Within r2SCAN+rVV10, a surface O atom (bonded to 3 Al, and to Zr of the adsorbate; 2.4 Å below the adsorbate-free surface's top heavy atom) beside the adsorbed product of the step O-H* + Zr(NMe2)4 → O-Zr(NMe2)3* + HNMe2 on chlorinated alpha-Al₂O₃ (0001) with 5.1 terminal Cl per nm² plus 5.1 bridging OH per nm² (θ = 0.73 nm⁻²) (remark: the product may have lower forms) is found to have a minimum bond distance r_min(O–Al) of 1.76 Å, a largest bonded O–Al distance of 2.27 Å and a surface–adsorbate O–Zr bond length of 2.48 Å.